First-principles data

| Crystal | Space group | Case | Functional | Remark | Result |
|---|---|---|---|---|---|
| In₅Ga₃Se₅S₃ | #156 | mercury on the gallium site (HgGa) (site 2 of 3), 11.1% Hg | r²SCAN+D3(BJ)-ATM | doubtful | net spin magnetic moment per cell 0.125 μB; highest spin moment of any atom 0.011 μB |
| β′-molybdic anhydride | - | manganese on the molybdenum site (MnMo) (4-fold site), 1 in 8 | PBEsol | - | net spin magnetic moment per cell 1 μB; highest spin moment of any atom 0.681 μB |
| GaAl5N6 | Amm2 | neutral Al vacancy (site 3 of 5), 48-atom cell | MS-PBEl | doubtful: the moment doesn't fit the electron count, so bands are partly filled on this k-mesh | net spin magnetic moment per cell 2.781 μB; highest spin moment of any atom 0.342 μB |
| BaBF₅ | #31 | germanium on the boron site (GeB), 1 in 4 | PBEsol0 | - | net spin magnetic moment per cell 1 μB; highest spin moment of any atom 0.398 μB |
| NbMoCo₈Al₂ | #156 | neutral molybdenum on the aluminum site (MoAl) (next to 3 Al, 12 Co and 1 Mo), 36-atom cell | r2SCAN | doubtful | net spin magnetic moment per cell 41.76 μB |
| Ga₃Al₄BN₈ | #8 | neutral aluminum-site vacancy (VAl) (site 2 of 3), 32-atom cell | PBEsol | - | net spin magnetic moment per cell 1 μB; highest spin moment of any atom 0.390 μB |
| alpha-copper(II) orthovanadate | #2 | bromine on the oxygen site (Br(O)) (site 2 of 4), 1 in 16 | optPBE-vdW | doubtful: the moment doesn't fit the electron count, so bands are partly filled on this k-mesh | net spin magnetic moment per cell 1.485 μB; highest spin moment of any atom 0.512 μB |
| NaH3Co2Mo2O10 | C2/m | Cu substituting for Co, 1 in 4 | r2SCAN | doubtful: two programs disagree under PBEsol | net spin magnetic moment per cell 10 μB |
| SrLa₂HfO₆ | #146 | neutral lanthanum-site vacancy (VLa) (site 1 of 2), 40-atom cell | r2SCAN | - | net spin magnetic moment per cell 3 μB; highest spin moment of any atom 0.549 μB |
| SiO2 | P212121 | Li substituting for Si (site 1 of 2), 1 in 8 | LDA | - | net spin magnetic moment per cell 3 μB; highest spin moment of any atom 0.398 μB |
| scandium sesquiselenide | #148 | hafnium on the scandium site (HfSc) (site 3 of 3), 1 in 16 | HISS | doubtful | net spin magnetic moment per cell 1 μB |
| Lu2Sn2O7 | Fd-3m | Cd substituting for Lu, 1 in 8 | PBEsol | doubtful | net spin magnetic moment per cell 0.384 μB; highest spin moment of any atom 0.023 μB |
| hexagonal bromide of Millon's base | - | selenium on the bromine site (SeBr) (6-fold site), 1 in 8 | WC | - | net spin magnetic moment per cell 1 μB; highest spin moment of any atom 0.905 μB |
| Rb₃NiO₂ | #92 | neutral rubidium-site vacancy (VRb) (12-fold site), 24-atom cell | r²SCAN+rVV10 | - | net spin magnetic moment per cell 5 μB; highest spin moment of any atom 1.073 μB |
| SrBi₂O₆ | #162 | magnesium on the bismuth site (MgBi), 1 in 6 | WC | - | net spin magnetic moment per cell 3 μB; highest spin moment of any atom 0.424 μB |
| Na₂HgSe₂ | #139 | lead on the sodium site (PbNa), 1 in 10 | r2SCAN | - | net spin magnetic moment per cell 0.999 μB; highest spin moment of any atom 0.175 μB |